Calculated properties

Task: estimate the rev-vdW-DF2 result for Ta(CH₃C(CH₂)CH₃)F₄ adsorbed on Al₃Ta(110) terminated by a layer of Al atoms (remark: this method missed its lab check).
Answer: formation energy referenced to solid Ta and gas-phase CH₄, HF and H₂ -3.30 eV